Calculated properties

LDA predicts that Co3 Ni2 Si10 in C2/m (strained +6.75% in shear between [100] and [010]) has an average DOS within approximately ±0.4 eV of the Fermi level of 0.206 states/eV per atom, an E(ε) − E(0) of 10.36 meV/atom and a shear stress τ of 4.228 GPa.
PBEsol predicts that Ba1 Nb3 O9 Sr2 in P4/mmm (+1.6% biaxial strain parallel to (110)) has an average DOS within approximately ±0.4 eV of the Fermi level of 0.241 states/eV per atom and an average in-plane stress (tensile positive) of 4.785 GPa.
LDA (VWN) predicts that Ge1 Si3 Ti2 in C222 (strained +5.4% in shear between [010] and [001]) has an average DOS within approximately ±0.4 eV of the Fermi level of 0.375 states/eV per atom.
PBEsol gives Fe2 Pd1 Pt1 in Pmm2 ((010)-layered antiferromagnetic order) an average DOS within approximately ±0.4 eV of the Fermi level of 1.358 states/eV per atom, a spin polarization P close to the Fermi level of -12.55 %, a maximum local spin moment of 3.032 μ_B and an E − EFM (reference started ferromagnetic) of 180.2 meV per Fe atom.